r²SCAN run on rhombohedral O6PoRa2Sr (R-3) finished: average volume of radium atoms by Bader partitioning = 27.7 Å^3, average volume of strontium atoms by Bader partitioning = 15.4 Å^3, average volume of polonium atoms by Bader partitioning = 11.4 Å^3, average volume of oxygen atoms by Bader partitioning = 15.3 Å^3